Calculated properties

aqueous species Zn(C6H18N4)(H2O)2²⁺, distorted octahedral, singlet, ligand bound by 4 amine N; ligand, in any protonation state: triethylenetetramine by B3LYP-D4/C-PCM with no outer waters => shortest interatomic distance from Zn to the ligand's amine N 2.122 Å, longest bond length from Zn to the ligand's amine N 2.177 Å, shortest Zn–O(water) distance 2.252 Å, longest Zn–O(aqua) distance 2.352 Å